DFT results

1. FeAs2O (Pmc21), neutral O interstitial, 32-atom cell: rVV10 net spin moment of the cell 0.025 μB, largest spin moment on one atom 3.081 μB
2. Ga5AlP2As4 (P3m1), neutral P vacancy (site 1 of 2), 36-atom cell: WC (remark: doubtful) net spin moment of the cell 0.071 μB, largest spin moment on one atom 0.006 μB